Formula & Space group & Theory & Result & measured \\
\hline
La4As3Se & I4/mmm & r2SCAN+rVV10 & elongation of the equilibrium morphology 1.02; equilibrium crystal shape (ECS) flatness 1; surface energy weighted by Wulff facet area fractions 0.777 J/m^2; E_form (5 nm NP) -1.783 eV atom⁻¹; Wulff crystal sphericity 0.81 & - \\
ScPO4 & Pnma & r2SCAN+U & crystallographic density Dx 3.01 g/cm³; decomposition energy (negative if stable) 52 meV/atom & ScPO4 (tetragonal, I41/amd): density = 3.7 g/cm³ \\
BaIr2O6(10-11) & R3 & r2SCAN & surface energy per unit area 1.0 J/m^2 & - \\
Rb2AgBiF6 & Fm-3m & optB86b-vdW & computed Eg 2.4 eV & - \\